First-principles data

AgGaTe2 (space group I-42d), +2.4% shear strain between [100] and [001] | HSE06 | nearest-neighbor distance averaged over all atoms 2.678 Å | min. Ag–1NN distance 2.798 Å | maximum first-shell bond length around silver 2.802 Å
NaZnCl3 (space group R-3), on the lattice of NaMnCl3 | HSE06 | nearest-neighbor distance averaged over all atoms 2.538 Å | Zn-site bond length averaged over the 6 nearest neighbours 2.514 Å
CoIr<sub>3</sub>Sb<sub>4</sub>Te<sub>4</sub> (space group R3), +2.4% biaxial (0001) strain at constant perpendicular cell length | HSE06 | nearest-neighbor distance averaged over all atoms 2.663 Å | min. Te–1NN distance 2.656 Å | maximum first-shell bond length around tellurium 2.835 Å
PtLi<sub>2</sub>Cu<sub>4</sub> (space group I4/mmm), keeping the PtAu<sub>2</sub>Cu<sub>4</sub> lattice | r²SCAN | nearest-neighbor distance averaged over all atoms 2.628 Å | Li-site bond length averaged over the 10 nearest neighbours 2.648 Å
Sc<sub>2</sub>CF<sub>2</sub> MXene (space group P-3m1), keeping the In<sub>2</sub>CF<sub>2</sub> lattice | r²SCAN | nearest-neighbor distance averaged over all atoms 2.322 Å | Sc-site bond length averaged over the 7 nearest neighbours 2.363 Å
BaLi<sub>2</sub>AlS<sub>4</sub> (space group I222), keeping the BaAg<sub>2</sub>AlS<sub>4</sub> lattice | r²SCAN | nearest-neighbor distance averaged over all atoms 2.447 Å | Li-site bond length averaged over the 4 nearest neighbours 2.572 Å
TiPdTe<sub>4</sub> (space group P-3m1), keeping the PtPdTe<sub>4</sub> lattice | r²SCAN | nearest-neighbor distance averaged over all atoms 2.740 Å | Ti-site bond length averaged over the 6 nearest neighbours 2.801 Å
ZrRuFeSn (space group F-43m), ε = +2.4% along [110], all other strain components zero | r²SCAN | nearest-neighbor distance averaged over all atoms 2.740 Å | min. Ru–1NN distance 2.744 Å | maximum first-shell bond length around ruthenium 2.785 Å
MgY<sub>2</sub>SiO<sub>6</sub> (space group I4/m), keeping the MgLa<sub>2</sub>SiO<sub>6</sub> lattice | HSE06 | nearest-neighbor distance averaged over all atoms 1.942 Å | Y-site bond length averaged over the 12 nearest neighbours 2.705 Å
ZrP2O6F2 (space group P-3m1), +3% biaxial strain in the (0001) plane, other dimensions held | r²SCAN+D3(BJ) | nearest-neighbor distance averaged over all atoms 1.576 Å | min. O–1NN distance 1.518 Å | maximum first-shell bond length around oxygen 1.518 Å
antiperovskite Ti<sub>3</sub>InN, ε = +4.5% along [001], all other strain components zero | r²SCAN | nearest-neighbor distance averaged over all atoms 2.282 Å | min. In–1NN distance 2.956 Å | maximum first-shell bond length around indium 3.024 Å
Mg5SSeTe3 (space group R3m), +1.6% uniaxial strain along [0001], other dimensions held | r²SCAN | nearest-neighbor distance averaged over all atoms 2.640 Å | min. S–1NN distance 2.463 Å | maximum first-shell bond length around sulfur 2.612 Å
Al<sub>6</sub>N<sub>2</sub>P<sub>3</sub>As (space group P3m1), keeping the Ga<sub>6</sub>N<sub>2</sub>P<sub>3</sub>As lattice | r²SCAN | nearest-neighbor distance averaged over all atoms 2.160 Å | Al-site bond distance averaged over the first neighbor shell 2.248 Å
RuPt<sub>3</sub>Ni<sub>2</sub> (space group P3m1), keeping the RuCo<sub>3</sub>Ni<sub>2</sub> lattice | r²SCAN | nearest-neighbor distance averaged over all atoms 2.409 Å | Pt-site bond length averaged over the 12 nearest neighbours 2.561 Å
Cu<sub>2</sub>PdZn<sub>4</sub> (space group I4/mmm), keeping the Ir<sub>2</sub>PdZn<sub>4</sub> lattice | r²SCAN | nearest-neighbor distance averaged over all atoms 2.574 Å | Cu-site bond length averaged over the 8 nearest neighbours 2.574 Å
Nb2Fe (space group P-3m1), on the lattice of Nb2Ru | r²SCAN | nearest-neighbor distance averaged over all atoms 2.728 Å | Fe-site bond length averaged over the 8 nearest neighbours 2.765 Å
NiPt (space group P4/mmm), on the lattice of RuPt | r²SCAN | nearest-neighbor distance averaged over all atoms 2.715 Å | Ni-site bond length averaged over the 12 nearest neighbours 2.728 Å
Zn<sub>6</sub>S<sub>5</sub>Te (space group Cm), ε = +2% along [010], all other strain components zero | HSE06 | nearest-neighbor distance averaged over all atoms 2.378 Å | min. Zn–1NN distance 2.327 Å | maximum first-shell bond length around zinc 2.606 Å
tetragonal Pt<sub>2</sub>Si, [110], [001] shear strain component = +1.8% | r²SCAN | nearest-neighbor distance averaged over all atoms 2.459 Å | min. Pt–1NN distance 2.459 Å | maximum first-shell bond length around platinum 2.983 Å
Sc<sub>2</sub>PbTiO<sub>6</sub> (space group R3), +3.6% biaxial (0001) strain at constant perpendicular cell length | r²SCAN | nearest-neighbor distance averaged over all atoms 2.076 Å | min. Ti–1NN distance 1.963 Å | maximum first-shell bond length around titanium 2.095 Å
TlAsF<sub>6</sub> (space group R-3), biaxial ε<sub>∥</sub> = +3%, (11-20) plane | r²SCAN (remark: doubtful: two programs disagree under PBEsol) | nearest-neighbor distance averaged over all atoms 1.892 Å | min. As–1NN distance 1.740 Å | maximum first-shell bond length around arsenic 1.745 Å | out-of-plane strain ε<sub>⊥</sub> for the (11-20) orientation -1.943 %
GaAlB<sub>3</sub>N<sub>5</sub> (space group R3m), +1.5% biaxial (0001) strain at constant perpendicular cell length | r²SCAN | nearest-neighbor distance averaged over all atoms 1.630 Å | min. Al–1NN distance 1.802 Å | maximum first-shell bond length around aluminum 1.881 Å
orthorhombic MoB, +1.6% biaxial (001) strain at constant perpendicular cell length | r²SCAN | nearest-neighbor distance averaged over all atoms 2.094 Å | min. B–1NN distance 1.850 Å | maximum first-shell bond length around boron 1.850 Å
HgSbP (space group R3m) | PBEsol (remark: doubtful) | nearest-neighbor distance averaged over all atoms 2.771 Å | c lattice constant 18.33 Å
Y2Sc2GaN5 (space group Immm), on the lattice of Y2Sc2InN5 | HSE06 | nearest-neighbor distance averaged over all atoms 2.288 Å | Ga-site bond length averaged over the 6 nearest neighbours 2.322 Å
CsKLi<sub>2</sub>ZrSe<sub>4</sub> (space group P2), ε = -3% along [100], all other strain components zero | r²SCAN | nearest-neighbor distance averaged over all atoms 2.769 Å | min. K–1NN distance 3.492 Å | maximum first-shell bond length around potassium 4.455 Å
Cu<sub>2</sub>AgAu (space group P2/m), keeping the Pd<sub>2</sub>AgAu lattice | r²SCAN | nearest-neighbor distance averaged over all atoms 2.828 Å | Cu-site bond length averaged over the 12 nearest neighbours 2.832 Å
ScNi<sub>2</sub>Si<sub>2</sub> (space group I4/mmm), keeping the EuNi<sub>2</sub>Si<sub>2</sub> lattice | PBEsol | nearest-neighbor distance averaged over all atoms 2.463 Å | Sc-site bond length averaged over the 16 nearest neighbours 3.085 Å
WNi<sub>3</sub>In<sub>2</sub> (space group P4/mmm), keeping the WNi<sub>3</sub>Mg<sub>2</sub> lattice | r²SCAN | nearest-neighbor distance averaged over all atoms 2.618 Å | In-site bond length averaged over the 12 nearest neighbours 2.687 Å
TiMoAu (space group P4/nmm), keeping the TiNbAu lattice | r²SCAN | nearest-neighbor distance averaged over all atoms 2.769 Å | Mo-site bond length averaged over the 14 nearest neighbours 2.998 Å
Ga4Se3S5 (space group P1), +2.4% biaxial strain in the (001) plane, other dimensions held | r²SCAN | nearest-neighbor distance averaged over all atoms 2.275 Å | min. Ga–1NN distance 2.199 Å | maximum first-shell bond length around gallium 2.497 Å
Sn<sub>2</sub>ClF<sub>5</sub> (space group I4mm), keeping the Pb<sub>2</sub>ClF<sub>5</sub> lattice | PBEsol | nearest-neighbor distance averaged over all atoms 2.112 Å | Sn-site bond length averaged over the 5 nearest neighbours 2.244 Å